## gaseous BBrI2⁻, doublet, anion of: bromodiiodoborane
ωB97X-D3(BJ) results
harmonic wavenumber (mode 1 of 6 in ascending order): 95 cm-1
harmonic wavenumber (mode 2 of 6 in ascending order): 109 cm-1
harmonic wavenumber (mode 3 of 6 in ascending order): 163 cm-1
harmonic wavenumber (mode 4 of 6 in ascending order): 351 cm-1
harmonic wavenumber (mode 5 of 6 in ascending order): 582 cm-1
harmonic wavenumber (mode 6 of 6 in ascending order): 632 cm-1

## GaN:Ca,Zr (25 and 25 cat%, respectively), layered hexagonal structure with the layers fixed flat, zero pressure, one Ga24Ca12Zr12N48 SQS
LDA results
remark: not checked against measurements
energy relative to the wurtzite phase: 103.3 meV per formula unit

## the gas-phase dissociative electron attachment e⁻ + BCl(NEt2) → B(NEt2) + Cl⁻
r2SCAN-D4//ωB97X-D3(BJ) results
remark: not checked against measurements
thermochemical threshold energy at 0 K: 0.57 eV

## N(CH3)2 adsorbed on Si-terminated C54-TiSi2(111) precovered with 17.6 Si per nm², 1.36 nm² cell
rev-vdW-DF2 results
remark: this method missed its lab check on clean surfaces; the surface itself rearranges; the layer rearranges into a lower form than its reference; the layer has a lower arrangement that the search missed; the search may have missed a lower arrangement of the layer
formation energy (against CH4(g), NH3(g) and H2(g)): 0.61 eV
change in adsorption energy from the clean surface (positive if weaker): -0.35 eV

## monoclinic (P21/c) HfO2 with Ni on 6.25% of the cation sites and compensating vacancies on 3.12% of the O sites, stress-free, one quasi-random Hf30Ni2O62 cell
r²SCAN results
mean static permittivity (at fixed strain): 16.9
lowest principal static permittivity (at fixed strain): 14.3
middle principal static permittivity (at fixed strain): 17.6
highest principal static permittivity (at fixed strain): 18.8

## GaN, substitutional Ca impurity at the Ga site complexed with an interstitial H atom, total spin moment of 1 μB in the +1 charge state and 0 μB in the 0 charge state
HISS results
mass-weighted displacement ΔQ between the charge states (+1/0): 2.02 amu^½ Å
largest displacement of an atom between the charge states (+1/0): 0.14 Å

## gas-phase dissociative ionization e⁻ + AgCl(CNMe) → Ag(CNMe) + Cl⁺ + 2 e⁻, CNMe: methyl isocyanide
r2SCAN-D4//ωB97X-D3(BJ) results
remark: not checked against measurements
thermochemical threshold energy at 0 K: 17.62 eV

## amorphous InGaZnO4, 12 O atoms (those within 4 Å of the defect) at interstitial H (charge -1; as H on metal; nearest metals In at 1.9 Å, In at 1.9 Å, Ga at 2.8 Å, Ga at 2.8 Å and Zn at 3.2 Å)
r²SCAN results
remark: not checked against measurements; a learned potential made the glass; usually not the lowest form at this charge; includes a lasting rearrangement of the glass; without the cell's charged background, about 0.2 eV higher per unit of positive charge
mean initial-state O 1s binding-energy shift (relative to the same atoms without the defect): -0.16 eV